DFT results

[r2SCAN] amorphous In-Ga oxide (In:Ga = 1:1), O atom (bonded to 3 In and 1 Ga; to 2 In and 1 Ga without the defect; 3.97 Å from the defect) at an O vacancy holding one H (charge +1; as H on metal; the missing O was bonded to 2 In and 1 Ga; nearest metals In at 1.8 Å, In at 2.0 Å, Ga at 2.8 Å, In at 3.6 Å and Ga at 3.7 Å) (remark: not checked against measurements; a learned potential made the glass; includes a lasting rearrangement of the glass; without the cell's charged background, about 0.2 eV higher per unit of positive charge; with the core hole its sign may differ): initial-state O 1s binding-energy shift (relative to its element's mean in the defect-free film) = -0.59 eV, initial-state O 1s binding-energy shift (relative to the same atom without the defect) = -0.30 eV
[r2SCAN] am-InGaZnO4, O atom (bonded to 2 In and 1 Ga; to 3 In and 1 Ga without the defect; 3.70 Å from the defect) at an O vacancy (charge +2; the missing O was bonded to 3 In and 1 Ga; nearest metals In at 2.2 Å, Ga at 2.4 Å, In at 2.4 Å, In at 2.6 Å and Ga at 3.4 Å) (remark: not checked against measurements; a learned potential made the glass; without the cell's charged background, about 0.2 eV higher per unit of positive charge; with the core hole its sign may differ): initial-state O 1s binding-energy shift (relative to its element's mean in the defect-free film) = -0.10 eV, initial-state O 1s binding-energy shift (relative to the same atom without the defect) = -0.55 eV